{"formula": "VSi2", "sg": "P6222", "case": "H migration by the interstitial mechanism, no tunneling, in the slowest direction, within the (001) plane", "xc": "PBEsol + harmonic transition-state theory on rescaled r²SCAN geometries and vibrations", "remark": "not checked against measurements", "log10 of the diffusivity in m²/s (100 °C)": -13.1, "log10 of the diffusivity in m²/s (400 °C)": -9.8, "log10 of the diffusivity in m²/s (800 °C)": -8.5, "activation energy of diffusion (Arrhenius slope at 400 °C) [eV]": 0.51, "log10 of the diffusion prefactor D0 in m²/s (400 °C)": -6.0}
{"formula": "amorphous HfO2 with 6.7 OH/nm²", "case": "reaction [C4H4N]* + HfCp(NMe2)3 → NMe2* + [C4H4N]Hf(C5H5)(NMe2)2 (HfCp(NMe2)3 = (cyclopentadienyl)tris(dimethylamido)hafnium) at a full inhibitor layer of pyrrole (bound by pyrrole + OH* → C4H4N* + H2O; 3.3 per nm²), less one molecule per cell,, 1.19 nm² of surface per supercell", "xc": "rev-vdW-DF2//r²SCAN+rVV10", "remark": "not checked against measurements; one patch of a glass that a learned potential made", "reaction energy (from the separated reactants to the adsorbed products) [eV]": -1.07, "reaction energy (from the separated reactants to the separated products) [eV]": -0.08}
{"formula": "a regular Si-Si bond near the interface of SiO2 on Si(001) (model 3)", "case": "1.6 Å into the Si from interface 1, total charge 0, reaction: Si-Si + H2 → Si-H + H-Si", "xc": "RPBE", "remark": "one path at one site in one model; not checked against measurements", "reverse barrier [eV]": 1.42}
{"formula": "hydrogenated amorphous silicon, with 10% H (modelled as H12Si108)", "case": "one NH3 molecule, at one cell's lowest site, centred 1.62 Å from the nearest atom of the undisturbed glass, closest contact N to Si 1.90 Å", "xc": "r²SCAN+rVV10", "remark": "not checked against measurements; a learned potential made the glass; bonds of the glass change", "solution energy (from the free gas, negative if bound) [eV]": -1.16, "zero-point correction to the solution energy [eV]": 0.13}
{"formula": "amorphous TiO2 with 4.1 OH/nm²", "case": "reaction [C5H5N]H* + Hf(NMe2)4 → [C5H5N]Hf(NMe2)3* + HNMe2 (Hf(NMe2)4 = tetrakis(dimethylamido)hafnium) at a full inhibitor layer of pyridine (bound by pyridine + H* → C5H6N*; 1.4 per nm²), surface cell area 1.46 nm², p = 10 Pa", "xc": "transition-state theory on optB88-vdW//r²SCAN+rVV10", "remark": "not checked against measurements; a lower path may exist; from a constrained structure, not a true saddle; one patch of a glass that a learned potential made; the reference layer relaxed to a lower form; the top may be a constrained point on the way into the layer; with estimated vibrations", "log10 of the rate constant of the reaction from the adsorbed state in s⁻¹ (250 °C)": 5.0}
{"formula": "SiO2(101) (α-cristobalite, 4.9 single silanols/nm²)", "case": "band of the Si-O stretch of O bonded to Ru and Si (mixed with the motion of the slab's own bonds; one mode per cell) at the reacting site after the step O-H* + RuCp2 → O-Ru(C5H5)* + CpH, computational cell 1.6 nm² in area", "xc": "DFT-PBEsol", "remark": "not checked against measurements; the product may have lower forms; rough, from few k-points", "infrared intensity (per cell, summed over both in-plane directions) [km/mol]": 46}
{"formula": "NiCl2(10-14)", "case": "reaction Ni* + 2 Cl* + CH3COOH(g) → Ni vacancy + NiCl(CH3COO)(g) + HCl(g) at a top Ni atom (originally bonded to 5 Cl), 1.44 nm² cell", "xc": "ωB97M-V//r²SCAN+rVV10", "remark": "r2SCAN+rVV10 missed its lab check on which materials etch", "overall reaction energy per atom removed [eV]": 3.57}
{"formula": "polar dissociation of an isolated ZrCl4(C2H4) molecule to ZrCl3(C2H4)⁺ and Cl⁻ by electron impact", "xc": "r²SCAN-D4//ωB97X-D3(BJ)", "remark": "not checked against measurements", "thermochemical threshold energy at 0 K [eV]": 7.62}
{"formula": "barium platinum antimonide (BaPtSb)", "sg": "#187", "xc": "DFT (r2SCAN)", "remark": "without dispersion, so weakly bound layers or chains may lie too far apart", "lattice constant a [Å]": 4.571, "lattice constant c [Å]": 4.948, "measured": "a = 4.535, c = 4.884 Å (ordered AlB2 type)"}
{"formula": "clean Mo(110)", "case": "O atom (in OH; bonded to H, and to 3 Mo of the surface) of reacted H2O (split into OH (on Mo) and H (on Mo)), adsorbate coverage of 0.89 per nm²", "xc": "PBEsol ΔSCF on r²SCAN+rVV10 geometries", "remark": "other products may be lower", "core-level O 1s binding energy (from the Fermi level, calibrated to one measured line) [eV]": 532.51}
{"formula": "dissociation of adsorbed Rh(cyclo[CCHCHCHCH])(CH2CHCHCH2) into Rh(CH2CHCHCH2)* and cyclo[CCHCHCHCH]* on Rh(211)", "xc": "rev-vdW-DF2", "remark": "this method missed its lab check; no saddle, and the path may rise further", "energy of the proposed path's top above the adsorbed reactant [eV]": 0.52}
{"formula": "fluorine-terminated silicon (100) in the 2×1 reconstruction (one F at each end of every dimer)", "case": "one impact of a neutral 15 eV Ar atom, incident along the normal, aimed at a point 0.1 Å from the highest atom, which is F, on a line that passes 0.11 Å from F 1.5 Å above the top and 0.60 Å from Si at the top, slab at 0 K", "xc": "r²SCAN molecular dynamics", "remark": "the total energy wasn't well conserved; one trajectory, not a mean", "kinetic energy of the atoms that stay (at the run's end, after 535 fs) [eV]": 3.39, "gain in potential energy (at the run's end, after 535 fs) [eV]": 6.70, "energy carried off by the damping that stands for the surrounding solid (at the run's end, after 535 fs) [eV]": 4.84}
{"formula": "H-covered Ge0.875Sn0.125(001)-(2×1) under −1.9% epitaxial strain, commensurate with Ge", "case": "reaction H* + H* → H2(g) (recombinative desorption) at the two atoms of one dimer (Ge-H and Ge-H), slab model with a 2.56 nm² lateral cell", "xc": "HSE06-D3(BJ)//r²SCAN+rVV10", "remark": "r2SCAN+rVV10 missed its lab check on barriers; one random arrangement of the alloy", "activation barrier [eV]": 2.11, "reverse barrier (from the adsorbed products) [eV]": 0.91}
{"formula": "antipolar orthorhombic (Pbca) ZrO2 with Sn on 6.25% of the cation sites and uncompensated vacancies on 1.56% of the O sites", "case": "stress-free, one quasi-random Zr30Sn2O63 cell", "xc": "DFT (r2SCAN)", "remark": "not checked against measurements", "energy relative to the polar Pca21 phase [meV per formula unit]": -3.1}
{"formula": "gas-phase dissociation InMe3(py) → InMe3 + pyridine", "case": "py: pyridine", "xc": "r²SCAN-D4//ωB97X-D3(BJ)", "remark": "not checked against measurements", "bond dissociation energy at 0 K [eV]": 0.75}
{"formula": "layered hexagonal GaN doped with 8.33 cat% La, held flat", "case": "lattice-matched in plane to wurtzite (0001), biaxially strained by -1%, one SQS supercell (Ga44La4N48)", "xc": "r²SCAN+rVV10", "volume per cation site [Å³]": 25.00, "c/a ratio": 1.736, "mean in-plane stress (positive if tensile) [GPa]": -10.9}
{"formula": "dissociative ionization of gas-phase LaH2(NH2) by electron impact to give LaH(NH2)⁺ + H + 2e⁻", "xc": "PBE0-D3(BJ)//ωB97X-D3(BJ)", "remark": "not checked against measurements", "thermochemical threshold energy at 0 K [eV]": 8.01}
{"formula": "F⁻-induced cleavage of the Ge–O bond in a Ge(OH)3-OSiH3 cluster representing the oxide of SiGe in water", "case": "associative pathway, 3 additional explicit waters, etchant concentration 1 mol/L", "xc": "r²SCAN-D4/SMD//B3LYP-D4", "remark": "this method missed its lab check", "Gibbs energy barrier at 25 °C (largest rise from the reactants or any minimum reached first) [kJ/mol]": 42.9, "log10 of the Eyring rate per bond in s⁻¹ (25 °C, 1 mol/L of etchant)": 5.3}
{"formula": "indium gallium zinc oxide (InGaZnO4)", "sg": "#10", "case": "Vac_Ga center, Ga and Zn ordered in rows, charge -3, atom: Ga with 5 O at 1.86 to 2.02 Å, 3.0 Å from the defect", "xc": "PBEsol ΔSCF on r²SCAN geometries", "remark": "such values missed their lab check, which had only other elements", "core-level Ga 2p binding-energy shift (relative to the perfect crystal) [eV]": -1.35}
{"formula": "single Cu interstitial in amorphous SiOₓ, x = 1.5", "case": "charge state +1, averaged over the lowest-energy site in each cell", "xc": "DFT (r2SCAN)", "remark": "the glass is a bond-switching model", "net spin moment [μB]": 0}
{"formula": "decomposition of adsorbed BH2N(C(CH3)(NCH3))(CH3) to adsorbed BHN(C(CH3)(NCH3))(CH3) and adsorbed H over Cu(111)", "xc": "optB88-vdW//rev-vdW-DF2", "remark": "not checked against measurements", "reaction energy (each species adsorbed separately) [eV]": 0.48}
{"formula": "[In(H2PO4)(H2O)5]2+ cation in aqueous media", "case": "octahedral, singlet, ligand bound by 1 phosphoryl O, protonated at phosphoryl O ×2; ligand, in any protonation state: phosphate", "xc": "B3LYP-D4/C-PCM with no outer waters", "bond length from In to the ligand's phosphoryl O [Å]": 2.123, "shortest bond length from In to water [Å]": 2.202, "longest bond length from In to water [Å]": 2.230}
{"formula": "gaseous Mo(NMe2)3⁻", "case": "triplet, anion of: tris(dimethylamido)molybdenum", "xc": "ωB97X-D3(BJ)", "Mo-N distance (center to ligand) [Å]": 1.997, "N-Mo-N angle [degrees]": 120}
{"formula": "Ir(100) slab, initially bare, with H surface coverage of 13.6 atoms per square nanometre", "case": "removal of one surface atom as Ir(g), periodic surface cell, 1.18 nm² in area", "xc": "r²SCAN+rVV10", "remark": "not checked against measurements; an upper bound", "removal energy (at the easiest site found, with any ligands taken from the surface) [eV]": 8.77}
{"formula": "gas-phase reaction Si(NMe2)3(SMe) → Si(NMe2)3 + SMe", "xc": "a collision-limit estimate on r²SCAN-D4//PBE0-D3(BJ)", "remark": "not checked against measurements", "log10 of an upper bound on the high-pressure rate constant in s⁻¹ (200 °C)": -19.3, "log10 of an upper bound on the high-pressure rate constant in s⁻¹ (300 °C)": -12.5, "log10 of an upper bound on the high-pressure rate constant in s⁻¹ (400 °C)": -7.8}
{"formula": "2H-MoS2", "sg": "P63/mmc", "case": "interstitial H next to interstitial H, 2H polytype, at the measured lattice, charge 0, Ci symmetry", "xc": "RPBE", "bond length H-H (at the defect) [Å]": 0.756}
{"formula": "gas-phase ligand exchange Pt(acac)2 + SiH2Cl2 → Pt(acac)Cl + SiH2ClOC(CH3)(CHC(CH3)(O))", "case": "acac: acetylacetonate", "xc": "ωB97M-V//ωB97X-D3(BJ)", "remark": "not checked against measurements", "reaction enthalpy at 298 K [kJ/mol]": 119.0, "Gibbs energy of reaction at 100 °C and 1 bar [kJ/mol]": 95.2, "Gibbs energy of reaction at 200 °C and 1 bar [kJ/mol]": 88.8, "Gibbs energy of reaction at 300 °C and 1 bar [kJ/mol]": 82.5, "Gibbs energy of reaction at 400 °C and 1 bar [kJ/mol]": 76.1}
{"formula": "substrate-free Hf0.5Zr0.5O2 film with a thickness of 8 cation layers, cut parallel to the (011) plane of the polar Pca21 crystal", "case": "polar along c, Hf and Zr ordered in alternate layers, after adsorption of 4 H2O on each face of the 37 Å² cell", "xc": "one-shot HSE06 on r²SCAN+rVV10 orbitals and geometries", "remark": "not checked against measurements; some molecules are loosely bound and turn easily; sensitive to the arrangement of H; the k-mesh can miss a band edge", "ionisation energy (polarization's positive face) [eV]": 4.90, "ionisation energy (polarization's negative face) [eV]": 6.78, "electron affinity (polarization's positive face) [eV]": 0.47, "electron affinity (polarization's negative face) [eV]": 2.35, "calculated band gap (counting any surface states) [eV]": 4.4}
{"formula": "clean Ru(0001)", "case": "TiCl4 adsorbed on a full inhibitor layer of acetylacetone (enol) (bound by Hacac → C5H7O2* + ½ H2; 2.5 per nm²), less one molecule per cell,, 1.57 nm² of surface per supercell", "xc": "transition-state theory on rev-vdW-DF2//r²SCAN+rVV10", "remark": "not checked against measurements; with estimated vibrations", "Arrhenius activation energy of molecular desorption (250 °C) [eV]": 1.08, "log10 of the rate constant of molecular desorption in s⁻¹ (150 °C)": 4.7, "log10 of the rate constant of molecular desorption in s⁻¹ (250 °C)": 7.1, "log10 of the rate constant of molecular desorption in s⁻¹ (350 °C)": 8.8}
{"formula": "the gas-phase dissociation SnF4(OH2) → SnF4 + H2O", "xc": "ωB97M-V//ωB97X-D3(BJ)", "remark": "not checked against measurements", "bond dissociation energy at 0 K [eV]": 0.72}
{"formula": "Hf(OH)5(H2O)⁻ (aq)", "case": "singlet with an octahedral ligand arrangement", "xc": "B3LYP-D4/C-PCM with no outer waters", "shortest bond length from Hf to hydroxide [Å]": 2.040, "longest bond length from Hf to hydroxide [Å]": 2.103, "bond length from Hf to water [Å]": 2.420}
{"formula": "first intermediate in the aqueous cleavage of the Si-O bond of Si(NHSiH3)(OSiH3)(OH)-OSiH3 (a cluster model of silicon oxynitride) by water (helped by H3PO4)", "case": "3 further explicit waters, etchant at 1 mol/L, associative path; at this point: adduct", "xc": "ωB97M-V/SMD//B3LYP-D4", "Si-O Wiberg bond order (bond to the leaving group)": 0.69, "intrinsic atomic orbital charge on the central Si [e]": 1.86, "intrinsic atomic orbital charge on the leaving O [e]": -1.01}